InIrRhTi (I-4m2), -0.5% biaxial strain parallel to (001)
functional: PET-OMAD-S (machine-learned potential)
ΔE vs. the undeformed cell: 0.510 meV/atom
mean biaxial stress (tension positive): -1.078 GPa

GaIn3S3Se3 (R3), -2% biaxial strain parallel to (0001)
functional: PBEsol
ΔE vs. the undeformed cell: 8.270 meV/atom
mean biaxial stress (tension positive): -2.985 GPa

rhombohedral barium bismuthate (R-3), -0.8% uniaxial strain parallel to [0001]
functional: r2SCAN
ΔE vs. the undeformed cell: 0.441 meV/atom
longitudinal stress in uniaxial tension (+) or compression (−): -1.060 GPa

Al2As4In4NSb (Pm), +0.5% uniaxial strain parallel to [100]
functional: LDA
ΔE vs. the undeformed cell: 0.147 meV/atom
longitudinal stress in uniaxial tension (+) or compression (−): 0.420 GPa

2H-zinc sulfide, +1.5% [0001]/[11-20] shear strain
functional: PET-OMat-S (machine-learned potential)
ΔE vs. the undeformed cell: 0.425 meV/atom
shear stress: 0.450 GPa

rock-salt sodium bromide, +1.12% [110]/[001] shear strain
functional: WC
ΔE vs. the undeformed cell: 0.093 meV/atom
shear stress: 0.100 GPa

AlB2N3 (Cmc21), +3% biaxial strain parallel to (001)
functional: PBEsol
ΔE vs. the undeformed cell: 27.11 meV/atom
mean biaxial stress (tension positive): 19.36 GPa

Pb3MgSe2Te2 (R3m), +2% biaxial strain in the (10-10) plane, other dimensions held
functional: r2SCAN
ΔE vs. the undeformed cell: 6.540 meV/atom
mean biaxial stress (tension positive): 1.520 GPa

SSeSi (C2/m), (001) plane strained biaxially by -4.5%, remaining dimensions unchanged
functional: rVV10
ΔE vs. the undeformed cell: 27.54 meV/atom
mean biaxial stress (tension positive): -4.151 GPa

LiNbO3-type zinc metastannate, +1.5% uniaxial strain parallel to [0001]
functional: PBEsol+D3(BJ)
ΔE vs. the undeformed cell: 1.316 meV/atom
longitudinal stress in uniaxial tension (+) or compression (−): 2.747 GPa

Fr4Na4SeTe3 (I4mm), under uniaxial strain of +3% in the [110] direction, other dimensions fixed
functional: r2SCAN
ΔE vs. the undeformed cell: 3.129 meV/atom
longitudinal stress in uniaxial tension (+) or compression (−): 0.819 GPa

AsB5N3P (Imm2), +0.75% [001]/[100] shear strain
functional: GFN1-xTB (tight binding)
ΔE vs. the undeformed cell: 0.340 meV/atom
shear stress: 1.732 GPa